Simulation summary

1. orthorhombic HfInF₅ (Imm2, orthorhombic), lattice fixed to that of InTiF₅: vdW-DF computed minimum direct band gap 4.213 eV
2. orthorhombic SnSrSeTe (Pmm2, orthorhombic): DFT-PBEsol aggregate shear-wave velocity VS 1.803 km/s, Debye temperature from elastic constants 188.6 K
3. NiAu3 (P4/mmm), -1.5% biaxial strain in the (001) plane: DFT-r2SCAN cell length a 2.880 Å, unit cell dimension c 7.554 Å, crystallographic density Dx 17.21 g/cm3, average nearest-neighbor distance 2.696 Å, smallest first-neighbour distance of gold 2.634 Å, maximum distance from Au to its first-shell neighbors 2.930 Å
4. tetragonal Al₃FeMn₂ (P4/mmm, tetragonal), +4.5% shear, axes [001] and [110]: v2-sregTM DOS within ~0.2 eV of EF 0.578 states/eV per atom, spin polarization near the Fermi level -53.15 %, largest local magnetic moment (spin contribution) 2.081 Bohr magnetons
5. TiSnO4 (I-4m2): DFT-HSE06 E_form -2.42 eV atom⁻¹
6. rhombohedral Zn₃RhCa₂ (R3̄m, rhombohedral): DFT-HSE06 atomic volume 19.2 Å3/atom
7. trigonal Cd₃Hg₃S₅Se (P3m1, trigonal): PET-OMAD-S (machine-learned potential) minimum optical phonon frequency ω_min at the Γ point (imaginary modes negative) 16.90 cm^-1, isotropic average of the lattice thermal conductivity tensor at 300 K 1.007 W/m·K, phonon thermal conductivity κph in the plane normal to c at 300 K 1.340 W/m·K, lattice contribution to the c-axis thermal conductivity at 300 K 0.340 W/m·K, orientation-averaged phonon thermal conductivity at 300 K for isotopically pure material 1.028 W/m·K
8. rhombohedral GaScMg₃O₆ (R3m, rhombohedral): DFT-PBEsol static εr 12.3
9. tetragonal Sn₂NiOsNb₂ (I4̄2d, tetragonal): DFT-r2SCAN crystallographic density Dx 9.817 g/cm3, average nearest-neighbor distance 2.610 Å, cell length a 6.110 Å, unit cell dimension c 12.18 Å, ⟨d⟩ from the Os site to its 8 NNs 2.665 Å
10. tetragonal InAgZn (P4/nmm, tetragonal): DFT-HSE06 DOS within ~0.2 eV of EF 0.200 states/eV per atom
11. Zn2SSe (C2): DFT-PBEsol orientationally averaged electronic relative permittivity εr,∞ 6.737, n∞ (orientational average) 2.596
12. tetragonal In₂Cd₃MgCa₆ (I4mm, tetragonal): DFT-PBEsol compression modulus 35 GPa
13. HfSn4S6Se4 (P3m1), -0.75% biaxial strain in the (0001) plane: rVV10 atomic volume 24.5 Å3/atom
14. Rb2NaAuO (P4/mmm), on the lattice of K2NaAuO: r2SCANh computed Eg 1.29 eV
15. Pt7Au (Fm-3m): DFT-r2SCAN atomic volume 15.5 Å3/atom
16. orthorhombic NiMn (Pmmn, orthorhombic): MACE-MPA-0 (machine-learned potential) frequency of the highest optical mode at Γ in the computed cell 232.9 cm^-1